At the DFT (PBEsol) level, GaInCuAgSe2Te2 [No. 5] shows a V/N of 27.0 A^3/atom.